Simulation summary

* Mn2InGe (I4mm): HSE12s (remark: doubtful: it relaxed to a cell whose proportions differ from the given one's by over 8%) calculated band-gap energy 0.00 eV
* TiFeCoSi (F-43m): RPA@PBEsol (remark: doubtful: it includes the strain energy of another functional's geometry) ΔE_f -0.54 eV per atom
* Cd3ZnTe4 (P-4m2): PET-OMAD-S (machine-learned potential) bulk elastic modulus 42 GPa
* CsRb2AuF4 (Imm2): DFT-HSE06 electron band mass 0.74 m0
* AlPt (Pmma): HISS density of states within about 0.4 eV of the Fermi energy 0.237 states/eV per atom
* La4BiAsSb2 (P2/m): DFT-r2SCAN density of states within about 0.2 eV of the Fermi energy 0.069 states/eV per atom
* TaGaF6 (Fm-3m): HSE06+BSE binding energy E_b of the lowest-energy direct exciton 1.996 eV, BSE refractive index at 589 nm 1.624
* Al4N2PAs (P-42m): DFT-r2SCAN density of states within about 0.2 eV of the Fermi energy 0.114 states/eV per atom
* Al4NAs3 (Amm2), (010) plane strained biaxially by +2%: DFT-PBEsol calculated band-gap energy 0.00 eV
* InB2As2Sb (Imm2): HSE12s density of states within about 0.2 eV of the Fermi energy 0.195 states/eV per atom
* InGa3As4 (P-43m): PET-OMat-S+D3(BJ) (machine-learned potential) ΔE_f -0.24 eV per atom
* MgSc2SnO6 (R3), at 4 GPa: DFT-PBEsol static relative permittivity 14.2